DyNb₂Ga₄ (I4/mmm)
functional: r2SCAN
mass density: 8.31 g/cc
formation energy ΔE_cp relative to the most competing phases: 22 meV/atom
N(E_F): 0.37 per eV per atom

Hf₂Fe₃Ir (P6₃/mmc)
functional: r2SCAN
average volume per atom: 15 Å³ per atom

Sc₃Zr₂Sb₃ (P6₃/mcm)
functional: r2SCAN+rVV10
E_form: -0.9 eV per atom

La23PdAl72 (P-6m2)
functional: r2SCAN
average volume per atom: 22 Å³ per atom